Calculated properties

DFT (r2SCAN) run on HgPb2BaF8 (space group Pmmm) finished: valence-band separation E_v1 − E_v2 = 0.11 eV